Computed values

| formula | case | functional | remark | result |
|---|---|---|---|---|
| bare AlN(10-10) | surface Al atom (bonded to H and 3 N; 0.1 Å below the adsorbate-free surface's top heavy atom) beside intact adsorbed SiH3(NMe2), coverage 1.08 per nm² | HSE06 ΔSCF on r²SCAN+rVV10 geometries | its lab check passed, but had no case like this; at best metastable, as a reacted form is lower | binding energy offset of the aluminum 2p3/2 photoemission peak from the substrate's own peak -0.11 eV |
| hydroxylated α-Al₂O₃(0001) surface with 15.3 bridging OH groups per nm² | Al atom (in C3H7AlO; bonded to O, and to 3 O of the surface) of the adsorbed product of the step O-H* + O-AlMe(OiPr)* → (O)2Al(OiPr)* + CH4 (earlier: AlMe2(OiPr) monomer binds at O-H and loses Me as CH4), adsorption density 0.73 nm⁻² | r²SCAN ΔSCF on r²SCAN+rVV10 geometries | not checked against measurements; the product may have lower forms | Al 2p3/2 core-level shift relative to Al bonded to O and 2 C in gas-phase AlMe2(OiPr) -2.09 eV; initial-state part of the Al 2p3/2 shift (relative to Al bonded to O and 2 C in gaseous AlMe2(OiPr)) -1.32 eV |